Computed values

crystal	space group	case	functional	remark	density of states within about 0.4 eV of the Fermi level [states/eV per atom]
W4SrO12	Im-3m	neutral C_i, 34-site supercell	MVS	doubtful: the cell's symmetry or starting geometry may have kept it from a lower structure	0.355